1. gallium nitride (GaN), arsenic on the nitrogen site paired with calcium on the gallium site, charge 0, spin 1/2, about C3v symmetry, nucleus: Ga with 4 N at 1.92 to 2.02 Å, 5.06 Å from the atom with the most spin, mean of 3 alike: r2SCAN on HSE06 geometries (remark: the isotropic part lacks core polarization; in a test radical the isotropic part was over 25% off the all-electron value) isotropic ⁶⁹Ga hyperfine coupling a -5.62 MHz, axial ⁶⁹Ga hyperfine coupling b (A∥ = a + 2b) 1.28 MHz